NaLi2Ca6N3Se3 in C2/m by GGA-PBEsol (remark: doubtful: it relaxed to a cell whose proportions differ from the given one's by over 8%) -> formation energy -1.2 eV/atom
monoclinic ZrTi$_{3}$Nb$_{3}$ in P2$_{1}$/m by MACE-MPA-0 (machine-learned potential) -> formation energy 0.1 eV/atom